DFT results

Task: estimate the DD-PBE0 on HSE06 geometries result for Sb replacing Ga in InGaZnO4 in P2/m (Ga and Zn ordered in rows, charge +1, spin 1/2, about Cs symmetry, nucleus: Sb with 5 O at 1.94 to 2.15 Å, part of the defect and with the most spin) (remark: this charge is never the stable one; the isotropic part lacks core polarization).
Answer: ¹²¹Sb isotropic hyperfine parameter a 10816 MHz and b(¹²¹Sb) (hyperfine convention A∥ = a + 2b) 80.5 MHz

Q: What does HSE06 give for Sb on Si's site next to a vacancy of Si in diamond cubic Si in Fd-3m (charge 0, spin 1/2, about Cs symmetry, nucleus: Sb with 3 Si at 2.57 to 2.59 Å, part of the defect, 3.58 Å from the atom with the most spin) (remark: the ground state is unsure; the isotropic part lacks core polarization)?
A: The ¹²¹Sb isotropic hyperfine parameter a is 396 MHz and the b(¹²¹Sb) (hyperfine convention A∥ = a + 2b) is -11.4 MHz.

Q: What does PBEsol on HSE06 geometries give for Sb replacing N in β-Si3N4 (charge +1, spin 1/2, on the N site with 3 Si at a mean 1.74 Å, about Cs symmetry, nucleus: Sb with 3 Si at 2.41 to 2.61 Å and 2 N at 2.69 Å, part of the defect and with the most spin) (remark: this charge is never the stable one; the isotropic part lacks core polarization; in a test radical the isotropic part was over 25% off the all-electron value)?
A: The ¹²¹Sb isotropic hyperfine parameter a is 81.5 MHz and the b(¹²¹Sb) (hyperfine convention A∥ = a + 2b) is 333 MHz.

Task: estimate the PBEsol on HSE06 geometries result for Sb on Si's site in Si2N2O in Cmc21 (charge 0, spin 1/2, about C1 symmetry, nucleus: Sb with 1 O at 1.98 Å and 3 N at 1.99 to 2.02 Å, part of the defect and with the most spin) (remark: the isotropic part lacks core polarization; in a test radical the isotropic part was over 25% off the all-electron value).
Answer: ¹²¹Sb isotropic hyperfine parameter a 8605 MHz and b(¹²¹Sb) (hyperfine convention A∥ = a + 2b) 118 MHz